Computed values

Rb3Pt2O4 (Cmcm)
functional: r2SCAN
effective electron mass in the c direction: 6.7 mₑ
effective mass of electrons along the crystallographic b axis: 47 mₑ

Zr2Zn3Al (Pmm2)
functional: r2SCAN
bare plasma frequency ωpl: 3.56 eV
RMS Fermi velocity: 4.24 ×10⁵ m/s
product of resistivity and mean free path: 16.9 ×10⁻¹⁶ Ω m²
ωp,min: 3.08 eV
maximum plasma frequency: 4.34 eV
ρ0λ along the best axis: 11.5 ×10⁻¹⁶ Ω m²

ThH2Po (Pmmn)
functional: r2SCAN + spin-orbit coupling
SOC-induced valence-band spin splitting: 0.00 meV
valence-band spin-splitting coefficient α: 0.00 eV Å
SOC-induced conduction-band spin splitting: 0.00 meV
linear spin-splitting coefficient of the conduction band: 0.00 eV Å

Zr4AlGe7 (I-4m2)
functional: r2SCAN
average interband contribution to Im(ε) in the 800–2500 nm range: 34

V2MnRu (Fm-3m)
functional: r2SCAN
formation energy per atom: -0.25 eV/atom

Zr3Nb2Ir3 (P63/mcm)
functional: r2SCAN
bulk modulus K: 194 GPa

antiperovskite Pr3AlC (Pm-3m)
functional: r2SCAN
elastic shear modulus: 44.9 GPa
E-modulus: 109 GPa
Poisson coefficient: 0.22
mass density: 5.60 g/cc
K: 64.4 GPa
universal anisotropy index (5G_V/GR + KV/KR − 6): 0.00

BaGd2NiO5 (Immm)
functional: r2SCAN+U
energy separation to the next valence band of the same spin: 0.30 eV